Simulation summary

| Formula | Space group | Functional | Result |
|---|---|---|---|
| Mg30ZnFeO32 | P4/mmm | r²SCAN+U | splitting between the top valence band and the next same-spin band 1.86 eV; splitting between the highest spin-up and highest spin-down valence states 0.79 eV |
| VAs2O7 | P21 | r²SCAN+U | splitting between the top valence band and the next same-spin band 0.00 eV |
| Na3Cr3SiS8 | R-3m | DFT (r2SCAN) | splitting between the top valence band and the next same-spin band 0.00 eV |
| Am(NO3)(SO4)·3H2O | P21/m | r²SCAN+rVV10 | splitting between the top valence band and the next same-spin band 0.00 eV; splitting between the highest spin-up and highest spin-down valence states 1.87 eV |
| NaFeTi3O8 | Cm | r²SCAN+U | splitting between the top valence band and the next same-spin band 0.13 eV |
| Cu3TaNbO8 | P1 | DFT (r2SCAN) | splitting between the top valence band and the next same-spin band 0.08 eV |
| Gd2H2IBr3 | P3m1 | r²SCAN+rVV10 | splitting between the top valence band and the next same-spin band 0.00 eV |
| Tl2LaPuS4 | P2/m | r²SCAN+rVV10 | splitting between the top valence band and the next same-spin band 0.00 eV |